Computed values

formula	space group	system	lab value	theory	remark	result
Si<sub>3</sub>CSe<sub>8</sub>	#5	-	-	r²SCAN	-	D<sub>calc</sub> 3.416 g/cm^3; ⟨d<sub>NN</sub>⟩ 2.161 Å; cell length a 8.534 Å; lattice parameter b 15.08 Å; unit-cell parameter c 5.893 Å; interaxial angle β in the conventional cell 111.0 °
KBaSrO<sub>6</sub>At	#216	-	-	GGA-PBEsol	-	D<sub>calc</sub> 5.742 g/cm^3; ⟨d<sub>NN</sub>⟩ 2.238 Å; cell length a 8.704 Å; average nearest-neighbor distance at the 6-coordinate K site 2.376 Å
CaZrIrAl	#216	-	-	r²SCAN	-	D<sub>calc</sub> 8.021 g/cm^3; ⟨d<sub>NN</sub>⟩ 2.867 Å; cell length a 6.621 Å; average nearest-neighbor distance at the 8-coordinate Ca site 2.867 Å
CoV<sub>3</sub>P<sub>4</sub>	#6	-	-	r²SCAN	-	D<sub>calc</sub> 5.406 g/cm^3; ⟨d<sub>NN</sub>⟩ 2.311 Å; cell length a 5.337 Å; lattice parameter b 3.208 Å; unit-cell parameter c 6.022 Å; interaxial angle β in the conventional cell 90.59 °
In2SnGeS4	P2/m	-	-	r²SCAN	-	D<sub>calc</sub> 5.140 g/cm^3; ⟨d<sub>NN</sub>⟩ 2.771 Å; cell length a 6.885 Å; lattice parameter b 3.949 Å; unit-cell parameter c 6.894 Å; interaxial angle β in the conventional cell 108.8 °
TiAg<sub>5</sub>	#65	-	-	r²SCAN	-	D<sub>calc</sub> 9.368 g/cm^3; ⟨d<sub>NN</sub>⟩ 2.878 Å; cell length a 4.124 Å; lattice parameter b 12.57 Å; unit-cell parameter c 4.016 Å; average nearest-neighbor distance at the 12-coordinate Ti site 2.902 Å
Ba<sub>3</sub>ScSn<sub>2</sub>O<sub>9</sub>	#164	-	-	r²SCAN	-	D<sub>calc</sub> 6.462 g/cm^3; ⟨d<sub>NN</sub>⟩ 2.236 Å; cell length a 5.877 Å; unit-cell parameter c 7.202 Å; average nearest-neighbor distance at the 6-coordinate Sn site 2.066 Å
hexagonal dirubidium hexafluoromanganate	-	collinear AFM, moments changing sign from one (0001) plane to the next	Rb2MnF6 (hexagonal, K2MnF6 type, P63mc): density = 3.98 g/cm³ (X-ray density)	r²SCAN	-	D<sub>calc</sub> 3.914 g/cm^3; ⟨d<sub>NN</sub>⟩ 2.068 Å
Mn<sub>2</sub>Fe<sub>5</sub>Ni	#99	-	-	GGA-PBEsol	-	D<sub>calc</sub> 8.526 g/cm^3; ⟨d<sub>NN</sub>⟩ 2.411 Å; cell length a 2.790 Å; unit-cell parameter c 11.20 Å; average nearest-neighbor distance at the 8-coordinate Ni site 2.446 Å
LiNiC2O6	R-3	-	-	r²SCAN	-	D<sub>calc</sub> 3.484 g/cm^3; ⟨d<sub>NN</sub>⟩ 1.436 Å; cell length a 4.547 Å; unit-cell parameter c 14.83 Å; average nearest-neighbor distance at the 6-coordinate Ni site 1.983 Å
LiBaTeF	#129	-	-	HSE	-	D<sub>calc</sub> 4.891 g/cm^3; ⟨d<sub>NN</sub>⟩ 2.729 Å; cell length a 4.496 Å; unit-cell parameter c 9.771 Å; average nearest-neighbor distance at the 8-coordinate Li site 2.984 Å
Fe<sub>3</sub>GaCd<sub>2</sub>	#123	-	-	GGA-PBEsol	-	D<sub>calc</sub> 8.991 g/cm^3; ⟨d<sub>NN</sub>⟩ 2.634 Å; cell length a 2.729 Å; average nearest-neighbor distance at the 8-coordinate Cd site 2.766 Å
Mg<sub>5</sub>Sn<sub>3</sub>	#123	-	-	r²SCAN	-	D<sub>calc</sub> 4.238 g/cm^3; ⟨d<sub>NN</sub>⟩ 3.172 Å; cell length a 3.274 Å; unit-cell parameter c 17.46 Å; average nearest-neighbor distance at the 12-coordinate Mg site 3.216 Å
CrRu3	Pm-3m	+0.8% uniaxial strain along [001]	-	r²SCAN	-	D<sub>calc</sub> 11.21 g/cm^3; ⟨d<sub>NN</sub>⟩ 2.641 Å; shortest Ru–neighbor distance in the first coordination shell 2.641 Å; d<sub>max</sub> from Ru to its first coordination shell 2.655 Å; ⟨ε<sub>⊥</sub>⟩ -0.271 %
V<sub>4</sub>Se<sub>7</sub>S	#156	collinear AFM, moments changing sign from one (0001) plane to the next	-	r²SCAN+D3(BJ)	-	D<sub>calc</sub> 5.473 g/cm^3; ⟨d<sub>NN</sub>⟩ 2.410 Å
KLu<sub>2</sub>NbO<sub>6</sub>	#14	-	-	GGA-PBEsol	-	D<sub>calc</sub> 7.015 g/cm^3; ⟨d<sub>NN</sub>⟩ 2.054 Å; cell length a 5.405 Å; lattice parameter b 5.508 Å; unit-cell parameter c 10.36 Å; interaxial angle β in the conventional cell 117.5 °
HfSnO<sub>4</sub>	#6	-	-	GGA-PBEsol	-	D<sub>calc</sub> 8.628 g/cm^3; ⟨d<sub>NN</sub>⟩ 2.037 Å; cell length a 3.729 Å; lattice parameter b 3.475 Å; unit-cell parameter c 5.452 Å; interaxial angle β in the conventional cell 100.3 °
L12 VCo<sub>3</sub>	-	(001)-plane biaxial strain: +1.6%	-	r²SCAN	-	D<sub>calc</sub> 8.843 g/cm^3; ⟨d<sub>NN</sub>⟩ 2.461 Å; shortest V–neighbor distance in the first coordination shell 2.461 Å; d<sub>max</sub> from V to its first coordination shell 2.498 Å; lattice strain Δd/d<sub>0</sub> of the (001) planes -1.442 %
RbKNaSb	#187	-	-	HSE	-	D<sub>calc</sub> 2.806 g/cm^3; ⟨d<sub>NN</sub>⟩ 3.499 Å; cell length a 5.677 Å; unit-cell parameter c 11.42 Å; shortest interatomic distance involving Na 3.277 Å
Ti<sub>4</sub>Mn<sub>3</sub>Fe	#139	I4/mmm chemical order, 50% hetero-pairs	-	r²SCAN	-	D<sub>calc</sub> 6.616 g/cm^3; ⟨d<sub>NN</sub>⟩ 2.557 Å; cell length a 4.184 Å; unit-cell parameter c 23.64 Å
Sc<sub>3</sub>Cu<sub>2</sub>Cd	#123	-	-	r²SCAN	-	D<sub>calc</sub> 5.584 g/cm^3; ⟨d<sub>NN</sub>⟩ 2.842 Å; cell length a 3.268 Å; unit-cell parameter c 10.42 Å; average nearest-neighbor distance at the 8-coordinate Cd site 3.076 Å
FeMnNi<sub>3</sub>	#63	-	-	GGA-PBEsol	-	D<sub>calc</sub> 8.604 g/cm^3; ⟨d<sub>NN</sub>⟩ 2.443 Å; cell length a 3.404 Å; lattice parameter b 18.08 Å; unit-cell parameter c 3.598 Å; average nearest-neighbor distance at the 12-coordinate Mn site 2.531 Å
SnPb<sub>4</sub>Se<sub>4</sub>Te	#160	-	-	r²SCAN+rVV10	-	D<sub>calc</sub> 7.811 g/cm^3; ⟨d<sub>NN</sub>⟩ 3.068 Å; cell length a 4.375 Å; unit-cell parameter c 53.53 Å; average nearest-neighbor distance at the 6-coordinate Pb site 3.097 Å
Mg3Hg3S4Se2	P3m1	-	-	GGA-PBEsol	-	D<sub>calc</sub> 5.282 g/cm^3; ⟨d<sub>NN</sub>⟩ 2.520 Å; cell length a 4.158 Å; unit-cell parameter c 20.18 Å; average nearest-neighbor distance at the 4-coordinate Hg site 2.567 Å
Ti<sub>4</sub>CrMoPt<sub>2</sub>	#123	-	-	r²SCAN	-	D<sub>calc</sub> 10.03 g/cm^3; ⟨d<sub>NN</sub>⟩ 2.675 Å; cell length a 4.424 Å; unit-cell parameter c 6.170 Å; average nearest-neighbor distance at the 8-coordinate Pt site 2.742 Å
Cd3Dy	Fm-3m	-	-	GGA-PBEsol	not the ground state	D<sub>calc</sub> 9.365 g/cm^3; ⟨d<sub>NN</sub>⟩ 3.064 Å; cell length a 7.077 Å; average nearest-neighbor distance at the 8-coordinate Cd site 3.064 Å
Pd<sub>2</sub>CuSn	#123	-	Pd2CuSn (cabriite, Pmmm): density = 10.73 g/cm³ (X-ray density)	r²SCAN	-	D<sub>calc</sub> 10.68 g/cm^3; ⟨d<sub>NN</sub>⟩ 2.769 Å; cell length a 4.009 Å; unit-cell parameter c 3.821 Å; average nearest-neighbor distance at the 12-coordinate Sn site 2.791 Å
MoFe<sub>3</sub>	#194	-	-	GGA-PBEsol	-	D<sub>calc</sub> 9.780 g/cm^3; ⟨d<sub>NN</sub>⟩ 2.458 Å; cell length a 5.053 Å; unit-cell parameter c 4.047 Å; average nearest-neighbor distance at the 12-coordinate Fe site 2.506 Å
Ge2MoTe4	C2/m	-	-	r²SCAN	-	D<sub>calc</sub> 6.092 g/cm^3; ⟨d<sub>NN</sub>⟩ 2.684 Å; cell length a 16.88 Å; lattice parameter b 3.563 Å; unit-cell parameter c 7.599 Å; interaxial angle β in the conventional cell 116.3 °
Hf<sub>4</sub>Mn	#72	-	-	GGA-PBEsol	-	D<sub>calc</sub> 12.98 g/cm^3; ⟨d<sub>NN</sub>⟩ 2.651 Å; cell length a 5.796 Å; unit-cell parameter c 5.340 Å; average nearest-neighbor distance at the 10-coordinate Mn site 2.669 Å
HfCo<sub>3</sub>Si<sub>4</sub>	#6	-	-	GGA-PBEsol	-	D<sub>calc</sub> 7.340 g/cm^3; ⟨d<sub>NN</sub>⟩ 2.323 Å; cell length a 5.096 Å; lattice parameter b 3.224 Å; unit-cell parameter c 6.691 Å; interaxial angle β in the conventional cell 105.8 °
Ba<sub>2</sub>SrScO<sub>6</sub>	#225	-	-	r²SCAN	-	D<sub>calc</sub> 4.925 g/cm^3; ⟨d<sub>NN</sub>⟩ 2.293 Å; cell length a 8.788 Å; average nearest-neighbor distance at the 6-coordinate Sc site 2.052 Å